Computed values

At the PBE level, trigonal Cd2AsBr [P3m1, no. 156] shows a density of 4.735 g/cm³, a mean distance to the nearest neighbour of 2.676 Å, a lattice constant a of 4.533 Å, a lattice constant c of 7.483 Å and a mean distance from the Br site to its 4 nearest neighbours of 3.051 Å.
At the PBEsol level, CaCoNiBi<sub>2</sub> [I-4m2] shows a density of 8.743 g/cm³, a mean distance to the nearest neighbour of 2.731 Å, a lattice constant a of 4.402 Å, a lattice constant c of 11.29 Å and a mean distance from the Bi site to its 4 nearest neighbours of 2.545 Å.
According to PBE, HfZr2TiSe8 [I-42m] has a density of 6.019 g/cm³, a mean distance to the nearest neighbour of 2.585 Å, a lattice constant a of 6.523 Å, a lattice constant c of 13.49 Å and a mean distance from the Se site to its first shell of neighbours of 2.644 Å.
At the PBEsol level, SrAl<sub>2</sub>ZrO<sub>6</sub> [Imm2] shows a density of 5.309 g/cm³, a mean distance to the nearest neighbour of 1.955 Å, a lattice constant a of 5.301 Å, a lattice constant b of 7.422 Å, a lattice constant c of 5.227 Å and a mean distance from the Sr site to its 5 nearest neighbours of 2.454 Å.
In experiments on Rb2NaInF6 (Fm-3m), a = 8.674 Å (cubic elpasolite). At the r2SCAN level, elpasolite Rb<sub>2</sub>NaInF<sub>6</sub> shows a density of 4.339 g/cm³, a mean distance to the nearest neighbour of 2.294 Å, a lattice constant a of 8.650 Å and a mean distance from the Na site to its 6 nearest neighbours of 2.243 Å.
According to PBEsol, V3InN4 [Pm-3m] (remark: not the ground state) has a density of 6.929 g/cm³, a mean distance to the nearest neighbour of 2.132 Å, a lattice constant a of 4.265 Å and a mean distance from the V site to its 6 nearest neighbours of 2.132 Å.
As measured, HfO2 (phase not stated) has a density of 10.2 g/cm³. According to PBE, rutile HfO2 [P42/mnm] has a density of 9.041 g/cm³, a mean distance to the nearest neighbour of 2.106 Å, a lattice constant a of 4.885 Å, a lattice constant c of 3.241 Å and a shortest distance from Hf to another atom of 2.106 Å.
At the PBE level, PbHfO<sub>2</sub>S [P4/mmm] shows a density of 8.453 g/cm³, a mean distance to the nearest neighbour of 2.340 Å, a lattice constant a of 4.127 Å, a lattice constant c of 5.188 Å and a mean distance from the Hf site to its 2 nearest neighbours of 2.063 Å.
According to PBEsol, ZrTi2N3 [Cmcm] has a density of 6.179 g/cm³, a mean distance to the nearest neighbour of 2.116 Å, a lattice constant a of 4.351 Å, a lattice constant b of 12.99 Å and a lattice constant c of 4.354 Å.
According to rev-vdW-DF2, GeInSbS<sub>4</sub> [R3m] has a density of 4.593 g/cm³, a mean distance to the nearest neighbour of 2.609 Å, a lattice constant a of 3.844 Å, a lattice constant c of 37.08 Å and a mean distance from the In site to its 6 nearest neighbours of 2.672 Å.
When BiOF (zavaritskite, P4/nmm) is measured, the density is 9 g/cm³ (synthetic). At the r2SCAN level, bismuth oxyfluoride [Fddd] shows a density of 8.653 g/cm³, a mean distance to the nearest neighbour of 2.302 Å, a lattice constant a of 7.993 Å, a lattice constant b of 8.210 Å, a lattice constant c of 11.41 Å and a shortest distance from Bi to another atom of 2.243 Å.
At the PBE level, Hg<sub>2</sub>BiCl [R3m] shows a density of 7.007 g/cm³, a mean distance to the nearest neighbour of 2.889 Å, a lattice constant a of 4.969 Å, a lattice constant c of 21.47 Å and a mean distance from the Bi site to its 4 nearest neighbours of 2.862 Å.
At the PBEsol level, Cd<sub>2</sub>HgTe<sub>3</sub> [I-4m2] shows a density of 6.512 g/cm³, a mean distance to the nearest neighbour of 2.813 Å, a lattice constant a of 4.604 Å, a lattice constant c of 19.45 Å and a mean distance from the Hg site to its 4 nearest neighbours of 2.820 Å.
At the PBE+D3(BJ) level, AgSbBr<sub>4</sub> [P3m1] shows a density of 4.883 g/cm³, a mean distance to the nearest neighbour of 2.770 Å, a lattice constant a of 4.791 Å, a lattice constant c of 9.397 Å and a mean distance from the Br site to its 3 nearest neighbours of 2.951 Å.
At the PBE level, Mn<sub>7</sub>Co [Im-3m] (remark: doubtful) shows a density of 7.944 g/cm³, a mean distance to the nearest neighbour of 2.469 Å, a lattice constant a of 5.702 Å and a mean distance from the Mn site to its 8 nearest neighbours of 2.469 Å.
When Ti3Sn (P63/mmc) is measured, the density is 6 g/cm³. According to PBE, Ti<sub>3</sub>Sn [Pm-3m] has a density of 6.034 g/cm³, a mean distance to the nearest neighbour of 2.944 Å, a lattice constant a of 4.164 Å and a mean distance from the Ti site to its 12 nearest neighbours of 2.944 Å.